| Formula | Symmetry | Case | Functional | Remark | Result |
|---|---|---|---|---|---|
| orthorhombic Hf1 O6 Pb1 Sr1 Ti1 | Pmm2, #25 | - | PBEsol | - | calculated smallest direct gap 2.889 eV |
| trigonal As1 Ga1 In1 P1 | P3m1, #156 | - | WC | - | volume 24 Å³ per atom |
| rhombohedral ordered Mg0.6Zn0.4O | R-3m, #166 | - | LDA | - | mean electron mass 0.29 electron masses |
| monoclinic Cd1 Hg5 Te6 | C2, #5 | +3% biaxial strain parallel to (001), zero out-of-plane strain | LDA | doubtful: the gap is so narrow that the bands may be inverted | hole mass (harmonic mean over directions) 0.503 m_e |
| tetragonal O3 Sn1 Zr1 | P4mm, #99 | - | HSE06@PBE | - | calculated band gap 2.1 eV |
| B2 ruthenium monosilicide | - | +3% biaxial strain parallel to (110) | vdW-DF-C09 | without LO-TO splitting | top optical phonon 287 cm⁻¹ |
| orthorhombic B1 Co2 Fe1 | Pnma, #62 | - | PBE | - | lattice constant a 5.259 Å; lattice constant b 6.571 Å; lattice constant c 4.406 Å |
| hexagonal ordered Ta0.5Nb0.5N | P-6m2, #187 | - | LDA | - | density of states within about 0.4 eV of the Fermi level 0.102 states/eV per atom |